Calculations on trigonal Cu3Mg(OH)6Cl2 (P-3m1) with revPBE yield a calculated direct gap Eg^dir of 0.89 eV.
Calculations on layered LiCoO2 (R-3m) (on the r2SCAN+U structure) with G₀W₀@HSE06 yield a calculated direct gap Eg^dir of 4.49 eV.
Calculations on Na3MoO4Cl (P4/nmm) with DFT-r2SCAN yield a calculated direct gap Eg^dir of 4.82 eV.
With evGW0, we obtain for monoclinic BaSnS2 (P21/c) (after r2SCAN+rVV10 structural relaxation) a calculated direct gap Eg^dir of 3.07 eV. In the lab, BaSnS2 (P21/c) shows a band gap of 2.4 eV (monoclinic).
With r2SCANh, we obtain for terbium iron garnet (Tb3Fe5O12) (remark: 4f levels left out) a calculated direct gap Eg^dir of 2.85 eV.
Calculations on orthorhombic Ba2InSbSe5 (Cmc21) (after r2SCAN+rVV10 structural relaxation) with G₀W₀@r2SCAN, plus r2SCAN's shift by spin-orbit coupling yield a calculated direct gap Eg^dir of 2.24 eV.
Calculations on triclinic Rb2In2(Te4O10)(TeO3)2 (P-1) with DFT-PBEsol yield a calculated direct gap Eg^dir of 3.00 eV.
Calculations on KTP-type TlTiO(PO4) with r2SCAN0 yield a calculated direct gap Eg^dir of 5.01 eV.